BaMgAsF, (100) film, about 11 Å thick (on the ordered crystal's own axes), with Sb for the outermost As by hybrid DFT (HSE06) -> electron affinity 2.51 eV
K2SrCd2O4(010) slab in C2/m, t_film = 5.6 Å by DFT (PBEsol) -> electron affinity 2.39 eV
ordered InP0.2As0.4Sb0.4(100) slab in I-4m2, t_film = 6.6 Å by DFT (PBEsol) -> electron affinity 4.55 eV
Li3CeSb2(10-10) slab in P-3m1, t_film = 15.7 Å by hybrid DFT (HSE06) -> electron affinity 3.65 eV
KZnSb(11-20) slab in P-6m2, t_film = 9.0 Å by DFT (LDA) -> electron affinity 2.98 eV
KLiS in P4/nmm, (100) surface, 17.1 Å film by TM -> electron affinity 1.65 eV
CsMnBiCl6 in P312, (11-20) surface, 3.4 Å film by AM05 -> electron affinity 3.79 eV
Sr2SnO2S2 in C2/m, (010) surface, 9.5 Å film by hybrid DFT (HSE06) -> electron affinity 1.56 eV
AgZn2GaS4(100) slab in I-42m, t_film = 13.7 Å by DFT (r2SCAN) -> electron affinity 4.65 eV
ordered Sc0.5Al0.5N(001) slab in P4/nmm, t_film = 8.4 Å by HSEsol -> electron affinity 1.81 eV
Sb2S3, neutral antisite antimony on the sulfur sublattice (2-fold site) in a sheet, 30 atoms per supercell by DFT (r2SCAN) (remark: doubtful) -> electron affinity 4.57 eV
CoC4N2H4Cl2, freestanding sheet by TASK -> electron affinity 3.99 eV
Cs2CuAuI6(100) slab in I4/mmm, t_film = 4.0 Å by r²SCAN+D4 -> electron affinity 4.95 eV
SrCaI4 in P2/m, sheet, 2 layers by HISS+SOC -> electron affinity 2.43 eV
Mg2Pb3S3Se2(11-20) slab in R3m, t_film = 6.0 Å by hybrid DFT (HSE06) -> electron affinity 3.98 eV
Na2HfI6, sheet by hybrid DFT (HSE06) -> electron affinity 3.79 eV
CoSBr in C2/m, freestanding sheet, 1-layer by DFT (r2SCAN) -> electron affinity 4.81 eV
Rb2NiBr4Cl2(101) slab in I4/mmm, t_film = 17.3 Å by DFT (PBEsol) -> electron affinity 5.86 eV
Ag2AuGaF6(010) slab in C2/m, t_film = 17.1 Å by r²SCAN+D3(BJ)-ATM -> electron affinity 4.77 eV
HfSn2SiO8(001) slab in Immm, t_film = 10.0 Å by r²SCAN+D3(BJ) -> electron affinity 5.02 eV
NpBr3 in P63/m, (0001) surface, 6.5 Å film by hybrid DFT (HSE06) (remark: doubtful) -> electron affinity 3.31 eV
Cs2PoCl2Br4(101) slab in I4/mmm, t_film = 18.8 Å by DFT (PBEsol) -> electron affinity 3.70 eV
ordered MoS0.5Se1.5 in Pmc21, freestanding sheet, 2-layer slab by HSE06+D3 (remark: doubtful) -> electron affinity 4.24 eV
TlHfS2Cl(001) slab in P21/m, t_film = 8.4 Å by DFT (PBEsol) -> electron affinity 4.70 eV
In2Te5 in C2/m, freestanding sheet, 2-layer slab by mTASK -> electron affinity 3.49 eV
Sr3Cd2P4(010) slab in C2/m, t_film = 8.6 Å by DFT (LDA) -> electron affinity 2.81 eV
Cu2HgGeS3Te(010) slab in Cm, t_film = 11.9 Å by DFT (PBEsol) -> electron affinity 4.82 eV
Zn2SnGeAs4 in I-4, (100) surface, 5.7 Å film by DFT (PBEsol) -> electron affinity 4.81 eV
Sr2Bi2O2Te3 in C2/m, (010) surface, 4.2 Å film by hybrid DFT (HSE06) -> electron affinity 3.00 eV
Ac2S2Te in P-3m1, (11-20) surface, 9.7 Å film by HISS -> electron affinity 2.11 eV
Sr2ZnNBi(010) slab in P21/m, t_film = 8.4 Å by SCAN+rVV10 -> electron affinity 2.98 eV
Sb2Te3 in Fdd2, (110) surface, 9.5 Å film by HSE12 -> electron affinity 3.83 eV